Within r²SCAN, SrRuZn<sub>2</sub>Ga in P4/mmm, no. 123 is found to have a V<sub>zz</sub> at the Sr nucleus of -0.21 ×10²¹ V/m², a (V<sub>xx</sub> − V<sub>yy</sub>)/V<sub>zz</sub> at the Sr site of 0.00, a Sr quadrupolar coupling magnitude of 1.54 MHz, a highest Sr NQR frequency of 0.256 MHz, a V<sub>zz</sub> at the Zn nucleus of -11.8 ×10²¹ V/m² and a (V<sub>xx</sub> − V<sub>yy</sub>)/V<sub>zz</sub> at the Zn site of 0.09. Au<sub>3</sub>Zn<sub>8</sub> in C2/m, no. 12 was studied in r²SCAN, where its interband imaginary permittivity ε″ at 0.5 eV equals 73, its interband imaginary permittivity ε″ at 0.75 eV equals 65, its interband imaginary permittivity ε″ at 1 eV equals 55, its interband imaginary permittivity ε″ at 1.25 eV equals 52, its interband imaginary permittivity ε″ at 1.5 eV equals 39 and its interband imaginary permittivity ε″ at 2 eV equals 23. Within r2SCAN+U shifted to the HSE06 gap, Ba3Cr2NpO9 in P-3m1 is found to have a refractive index perpendicular to the c axis at 589 nm of 2.38 and a RI at 589 nm (along c) of 2.45. Within r2SCAN+rVV10, Rb<sub>2</sub>Th(SH)<sub>2</sub>S<sub>2</sub> in C2/m, no. 12 is found to have an effective mass of holes in the b direction of 0.80 mₑ, a hole effective mass at 4° from the a axis of 5.0 mₑ and a hole effective mass m<sub>h</sub>* at 4° from the (001) normal of 27 mₑ. CmBr<sub>2</sub> in P6<sub>3</sub>/mmc, no. 194 was studied in HSE, where its calculated electronic band gap equals 1.45 eV. lead(II) hydride in P4/nmm, no. 129 was studied in HSE, where its calculated electronic band gap equals 0.00 eV. Within r²SCAN, GaGeV8S16 in P-4m2 is found to have an effective density of states for holes at room temperature of 1.1e+20 cm⁻³, an energy separation to the next valence band of the same spin of 0.11 eV and an energy separation between the spin-up and spin-down valence-band maxima of 0.13 eV. Within r2SCAN+rVV10, K<sub>2</sub>ScNpTe<sub>4</sub> in P2/m, no. 10 is found to have an enthalpy of formation of -1.44 eV/atom.